[PBE+D3] zinc-blende GaSb (space group F-43m), -2.4% uniaxial strain along [001]: strain energy per atom = 2.725 meV per atom, uniaxial stress (tension positive) = -1.237 GPa